Calculated properties

Task: estimate the r2SCAN result for Ba$_2$Mg$_6$In [P$\bar{3}$m1].
Answer: reflectance at 589 nm 68.52 %, refractive index at 589 nm 1.860, extinction coefficient at 589 nm 3.931, refractive index at 193 nm 0.366 and extinction coefficient at 193 nm 1.339